First-principles data

At the PET-MAD-S 1.6 (machine-learned potential) level, Au2RhSc (space group No. 123) (-1.5% uniaxial strain along [110]) shows a strain energy of 1.132 meV/atom and a uniaxial tensile stress (negative in compression) of -1.626 GPa.
At the PET-OMat-S (machine-learned potential) level, Al2Ga2N3P (space group No. 156) (-0.8% biaxial strain in the (0001) plane) shows a strain energy of 1.394 meV/atom and an average in-plane stress (tensile positive) of -2.169 GPa.
At the DFT (PBEsol) level, ordered In0.5Al0.5N (space group No. 160) (-1.5% biaxial strain in the (10-10) plane) shows a strain energy of 5.987 meV/atom and an average in-plane stress (tensile positive) of -4.813 GPa.
According to DFT (PBEsol), BeZnSe2 (space group P-4m2) (+2% uniaxial strain along [001]) has a strain energy of 1.630 meV/atom and a uniaxial tensile stress (negative in compression) of 1.480 GPa.
According to r2SCAN+D4, CuLu3O6 (space group No. 2) (+1% uniaxial strain along [100]) has a strain energy of 0.669 meV/atom and a uniaxial tensile stress (negative in compression) of 1.760 GPa.
According to SevenNet-0 (machine-learned potential), Ga5Al2As4Sb3 (space group R3m) (-0.5% biaxial strain in the (10-10) plane) has a strain energy of 0.336 meV/atom and an average in-plane stress (tensile positive) of -0.412 GPa.
At the DFT (r2SCAN) level, Rb2ZrClI3Br2 (space group Cm) (+2% uniaxial strain along [001]) shows a strain energy of 0.765 meV/atom and a uniaxial tensile stress (negative in compression) of 0.299 GPa.
According to MACE-MPA-0 (machine-learned potential), K2MgNa2P4Zn3 (space group No. 42) (+1% uniaxial strain along [100]) has a strain energy of 0.425 meV/atom and a uniaxial tensile stress (negative in compression) of 0.616 GPa.
At the rigid-ion Morse (force field) level, Al4O7Sr (space group No. 15) (-1% biaxial strain in the (001) plane) shows a strain energy of 1.682 meV/atom and an average in-plane stress (tensile positive) of -2.186 GPa.
According to DFT (r2SCAN), Al4As4InP (space group No. 160) (+1.5% uniaxial strain along [0001], other dimensions held) has a strain energy of 2.424 meV/atom and a uniaxial tensile stress (negative in compression) of 2.189 GPa.
At the optB88-vdW level, Sr2Bi2O7 (space group Imma) (-0.8% uniaxial strain along [001]) shows a strain energy of 0.483 meV/atom and a uniaxial tensile stress (negative in compression) of -1.205 GPa.
At the DFT (r2SCAN) level, Al2Ga3N4P (space group No. 8) (-2% biaxial strain in the (010) plane) shows a strain energy of 11.71 meV/atom and an average in-plane stress (tensile positive) of -7.702 GPa.